{"compound": "2H-MoTe2 (P63/mmc) doped on the Mo site to V/(V + Mo) = 12.5% (1.6×10²¹ cm⁻³)", "system": "bulk layered material, ordered neutral dopants, lattice constants fixed at pristine r2SCAN+rVV10 values, SOC neglected", "method": "LAK on r2SCAN+rVV10 geometries", "remark": "not checked against measurements; its carriers are neither clearly free nor bound", "Ec(K) − E_CBM in the undoped host [eV]": 0.171, "doped-minus-undoped energy of the conduction valley at K relative to the conduction band edge [eV]": -0.008, "energy depth of the K valence valley under the valence band edge, undoped host [eV]": 0.025}